formula, space group, system, theory, remark, result, experiment
NiTaSi, R-3m, "Zn at the Si position (ZnSi), sublattice concentration 1/8", r2SCAN meta-GGA, -, average DOS within approximately ±0.4 eV of the Fermi level 0.539 states/eV per atom, -
Ni2NdP2, I4/mmm, -, DFT (PBEsol), doubtful, average DOS within approximately ±0.4 eV of the Fermi level 1.462 states/eV per atom, -
Al2Rh, P-62m, -, r²SCAN+SOC, -, average DOS within approximately ±0.4 eV of the Fermi level 0.274 states/eV per atom, -
Ba4Mg5La, P4/mmm, "neutral Ba vacancy (8-fold site), 40-atom cell", r²SCAN+D4, -, average DOS within approximately ±0.4 eV of the Fermi level 0.995 states/eV per atom, -
Al2V3HfC2, P3m1, "Mo at the vanadium position (Mo_V) (site 3 of 3), sublattice concentration 1/12", r2SCAN meta-GGA, -, average DOS within approximately ±0.4 eV of the Fermi level 0.487 states/eV per atom, -
Pt3TeS2Se3, P3m1, -, HSE06+D3(BJ), doubtful, average DOS within approximately ±0.4 eV of the Fermi level 0.112 states/eV per atom, -
HfZr3WC5, R3m, "Nb substituting for Hf, 1 in 4", r2SCAN meta-GGA, "doubtful: the cells may differ in a second way, such as a distortion that only some of them made, so their differences needn't come from the stated change", average DOS within approximately ±0.4 eV of the Fermi level 0.194 states/eV per atom, -
ordered MgW0.5Mo0.5O3, R3, "Zn at the Mg position (ZnMg) (site 1 of 2), sublattice concentration 1/8", DFT (PBEsol), -, average DOS within approximately ±0.4 eV of the Fermi level 0.400 states/eV per atom; spin polarization around the Fermi energy -27.57 %; net spin magnetic moment per cell 7.969 μ_B; max. atomic spin moment ms 1.318 μ_B, -
NbYSe4, C2/c, -, DFT (PBEsol), -, average DOS within approximately ±0.4 eV of the Fermi level 0.183 states/eV per atom, -
Ni2Si, Pmmn, -, SOGGA11, -, average DOS within approximately ±0.4 eV of the Fermi level 0.471 states/eV per atom, -
FeNb4P, P4/mcc, -, r²SCAN+SOC, -, average DOS within approximately ±0.4 eV of the Fermi level 0.880 states/eV per atom, -
W2MoVTe8, Pmm2, "Nb substituting for W (site 1 of 2), 1 in 4", MS-B86bl, -, average DOS within approximately ±0.4 eV of the Fermi level 0.366 states/eV per atom; spin polarization around the Fermi energy -17.03 %; net spin magnetic moment per cell 2.904 μ_B; max. atomic spin moment ms 1.258 μ_B, -
InSc4GeC2, P-6m2, "neutral Sc-on-Ge antisite (ScGe), 32-atom simulation cell", DFT (PBEsol), -, average DOS within approximately ±0.4 eV of the Fermi level 0.552 states/eV per atom, -
L12 Pd3Fe, -, "Au at the Pd position (AuPd), sublattice concentration 1/24", DFT (PBEsol), -, average DOS within approximately ±0.4 eV of the Fermi level 1.051 states/eV per atom; spin polarization around the Fermi energy -53.41 %; max. atomic spin moment ms 3.303 μ_B, -
V-phase AlSc2Si2, -, -, WC, -, average DOS within approximately ±0.4 eV of the Fermi level 0.387 states/eV per atom, -
Sc2Pt9Zn, P4/mmm, -, v2-sregTM, -, average DOS within approximately ±0.4 eV of the Fermi level 0.670 states/eV per atom, -
Zn4Au3Ba2Ge, P-4m2, -, BLYP, -, average DOS within approximately ±0.4 eV of the Fermi level 0.460 states/eV per atom, -
AlBa3O5, I4/mcm, "Rb at the Ba position (RbBa) (10-fold site), sublattice concentration 1/24", DFT (PBEsol), -, average DOS within approximately ±0.4 eV of the Fermi level 0.868 states/eV per atom, -
AlZr3C, Cmcm, "Hf at the Zr position (HfZr) (15-fold site), sublattice concentration 1/18", DFT (PBEsol), -, average DOS within approximately ±0.4 eV of the Fermi level 0.707 states/eV per atom, -
Ca3CoRhO6, R-3c, -, SCAN+rVV10, -, average DOS within approximately ±0.4 eV of the Fermi level 0.419 states/eV per atom; spin polarization around the Fermi energy -74.00 %; max. atomic spin moment ms 2.859 μ_B, "ordered moment 3.7 μB (for Co, along c, ordered trigonal prismatic Co site, neutron diffraction)"
Pd14CrTe, P4/mmm, "neutral Pd vacancy defect (VPd) (site 1 of 5), 32-atom simulation cell", r2SCAN meta-GGA, -, average DOS within approximately ±0.4 eV of the Fermi level 1.141 states/eV per atom; spin polarization around the Fermi energy 23.80 %; max. atomic spin moment ms 3.548 μ_B, -
antiperovskite InNi3N, -, "Zn at the In position (ZnIn), sublattice concentration 1/8", r2SCAN meta-GGA, -, average DOS within approximately ±0.4 eV of the Fermi level 0.442 states/eV per atom, -
In2CuAu9, P4/mmm, "neutral In vacancy defect (VIn), 24-atom simulation cell", r2SCAN meta-GGA, -, average DOS within approximately ±0.4 eV of the Fermi level 0.294 states/eV per atom, -
ZrSrPI, R3m, "Ca at the Sr position (CaSr), sublattice concentration 1/7", optB88-vdW, "doubtful: the average over energy may be far from the value at the Fermi level itself, and can even change the other way", average DOS within approximately ±0.4 eV of the Fermi level 0.598 states/eV per atom, -